With r2SCAN meta-GGA, we obtain for rhombohedral ordered Ag3In0.5Al0.5 [R-3] a DOS near E_F (about ±0.4 eV) of 0.262 states/eV per atom.
With r2SCAN+SOC, we obtain for B substituting for P (site 1 of 2) in La4P3F [Cmmm] (1 in 12) a DOS near E_F (about ±0.4 eV) of 0.384 states/eV per atom.
Calculations on tetragonal Hf12TiAl3 [P4/mmm] with r2SCAN+SOC yield a DOS near E_F (about ±0.4 eV) of 0.945 states/eV per atom.
Calculations on a neutral missing carbon atom in tetragonal Ir2Ni4In2C [P4/mmm] (36 atoms/cell) with r2SCAN+rVV10 (remark: doubtful: the average over energy may be far from the value at the Fermi level itself, and can even change the other way) yield a DOS near E_F (about ±0.4 eV) of 0.696 states/eV per atom.
Calculations on monoclinic Y4ScSe7 [Cm] with r2SCAN meta-GGA yield a DOS near E_F (about ±0.4 eV) of 0.220 states/eV per atom.
With r2SCAN meta-GGA, we obtain for a neutral Ni vacancy in Ni2AlO4 [I41/amd] (28-atom cell) a DOS near E_F (about ±0.4 eV) of 0.242 states/eV per atom, a spin polarisation in the vicinity of the Fermi level of 79.23 %, a total spin magnetic moment of the cell of 8 μ_B and a maximum atom-resolved spin moment of 1.569 μ_B.
Calculations on a neutral missing oxygen atom (site 2 of 5) in monoclinic TaTi5O12 [C2/m] (36 atoms/cell) with r2SCAN meta-GGA yield a DOS near E_F (about ±0.4 eV) of 0.516 states/eV per atom.
With GGA-PBEsol, we obtain for Ca2ZnSi [Fm-3m] a DOS near E_F (about ±0.4 eV) of 0.290 states/eV per atom.
Calculations on a neutral tantalum antisite on the hafnium site in trigonal ordered HfTa0.5Nb1.5C3 [P-3m1] (36 atoms/cell) with r2SCAN+SOC yield a DOS near E_F (about ±0.4 eV) of 0.304 states/eV per atom.
Calculations on TaTi15N8 [Imm2] with HSE06 hybrid DFT yield a DOS near E_F (about ±0.4 eV) of 0.350 states/eV per atom.
With optB88-vdW, we obtain for a neutral aluminum antisite on the copper site in orthorhombic IrCuAl2 [Cmme] (32 atoms/cell) a DOS near E_F (about ±0.4 eV) of 0.231 states/eV per atom.
Calculations on Pt2Se3Te [P2/m] with r2SCAN meta-GGA yield a DOS near E_F (about ±0.4 eV) of 0.279 states/eV per atom.